First-principles data

| Compound | Symmetry | System | Theory | Remark | Result |
|---|---|---|---|---|---|
| monoclinic Hf4NiGe4 | C2/m, monoclinic | (20-1)-oriented surface, spin-unpolarized | r2SCAN | - | surface energy 1.5 J/m² |
| cubic Sb2O3 | Fd-3m, cubic | (111)-oriented surface | the study of adsorption in HSE06+D4 (starting from r²SCAN's structures) | at this coverage | adsorption energy of H by HSE06+D4 1.48 eV |
| orthorhombic RbCuZrTe3 | Cmcm, orthorhombic | - | r²SCANh | - | calculated band gap 0.4 eV |
| orthorhombic ThReB4 | Cmmm, orthorhombic | (010)-oriented surface | r²SCAN+rVV10 | - | surface energy 2.7 J/m² |
| Sc4NiZn | F-43m | - | r2SCAN | - | energy of the cheapest swap of two unlike atoms 0.50 eV |
| tetragonal Zr5Hg2In | I4/mmm, tetragonal | - | r2SCAN | - | bulk modulus 104 GPa |
| Ti3Se4 | P63/m | - | PBEsol | - | volume 21 Å³ per atom |
| defect chalcopyrite HgGa2Se4 | - | - | r2SCAN | - | net moment 0.0 μB per atom |
| trigonal HfAl4C4 | P-3m1, trigonal | - | a search for other structures (r²SCAN, from learned potentials' guesses) | - | height above the crystal of the lowest other structure that a search finds 16 meV per atom |
| tetragonal CaRhGe3 | I4mm, tetragonal | - | r2SCAN | - | net moment 0.0 μB per atom |
| orthorhombic KWSbO6 | Ima2, orthorhombic | - | r2SCAN | - | volume 15 Å³ per atom |
| tetragonal ordered Mg0.5Hg0.5Se | I-42d, tetragonal | - | r2SCAN | - | density 5.73 g/cm³; energy above competing phases 17 meV/atom; cohesive energy 2.66 eV/atom |
| monoclinic Zn8In7Al8SbO32 | C2/m, monoclinic | - | DD-RSH-CAM with spin-orbit coupling | - | calculated band gap 3.1 eV |
| ZrSe3 | P21/m | (001) surface | the study of adsorption in HSE06 (starting from r²SCAN+rVV10's structures) | at this coverage | adsorption energy of H by HSE06 0.87 eV |
| normal spinel Mg2TiO4 | - | - | r2SCAN | - | volume 10 Å³ per atom |
| rhombohedral Ti3N2 | R-3c, rhombohedral | - | r2SCAN | - | density 5.12 g/cm³; energy above competing phases 55 meV/atom; cohesive energy 6.35 eV/atom; states at Fermi level 0.39 per eV per atom |
| cubic Zr3Au | Pm-3m, cubic | - | r2SCAN | - | density 9.35 g/cm³; energy above competing phases 127 meV/atom; cohesive energy 5.37 eV/atom; states at Fermi level 1.60 per eV per atom |
| tetragonal NdCoAsH | P4/nmm, tetragonal | - | r2SCAN | - | shear modulus 61 GPa; Young's modulus 151 GPa |
| trigonal HgAs | P-3m1, trigonal | - | r²SCAN+D4 | - | bulk modulus 24 GPa |
| cubic Ba12Si3O5 | Ia-3d, cubic | (100)-oriented surface | r2SCAN | on the first side of (100), with the saddle 0.14 eV below the gas | barrier to splitting gaseous H2 in r2SCAN 0 eV |
| Cu2CoO4 | Fd-3m | interstitial O | r²SCAN+U | - | binding energy of one added O atom -1.68 eV; volume that one added O atom takes up 9.2 Å³; change of the cell's net moment with one O atom added 0.02 μB; size of the change of volume on adding one O atom 9.19 Å³ |
| monoclinic Li4Sr3La5O12 | Pm, monoclinic | - | r²SCAN+rVV10 | - | energy of formation -3.0 eV per atom |
| monoclinic Cu2GeS3 | - | - | HSE06 with spin-orbit coupling where it matters, at 300 K | - | density-of-states mass of the holes in HSE06 1.19 mₑ |
| Mn5GeB2 | I4/mcm | (001) surface | RPBE | on (001), next to Mn | barrier to splitting gaseous N2 in RPBE 0.97 eV; transition-state energy for splitting N2 in RPBE 0.97 eV |
| orthorhombic Sc5Zr5Ga6 | Amm2, orthorhombic | (120)-oriented surface | r2SCAN | - | work function 3.5 eV |
| La3Sn | Pm-3m | - | r²SCAN+rVV10 | the magnetic order is undecided | net moment 0.2 μB per atom |
| monoclinic Nb10C7 | C2/m, monoclinic | - | r2SCAN | - | energy of formation -0.6 eV per atom |
| tetragonal Sc10Se19 | P42/n, tetragonal | (111)-oriented surface | the study of adsorption in HSE06 (starting from r²SCAN+rVV10's structures) | - | adsorption energy of O by HSE06 0.00 eV; adsorption energy of S by HSE06 0.33 eV; adsorption energy of O less that of S by HSE06 -0.32 eV |
| Mg2Pt3Ga | R-3m | - | r2SCAN | - | bulk modulus 154 GPa |
| orthorhombic HfRhGe | Pnma, orthorhombic | - | r2SCAN | - | volume 16 Å³ per atom |
| tetragonal HfNbO4 | I41md, tetragonal | beryllium interstitial defect (Be(i)) | r2SCAN | - | binding energy of one added Be atom 0.17 eV; volume that one added Be atom takes up 5.8 Å³; change of the cell's net moment with one Be atom added 0.01 μB |
| GaSnO(BO3) | Pnma | - | r2SCAN | - | calculated band gap 3.4 eV |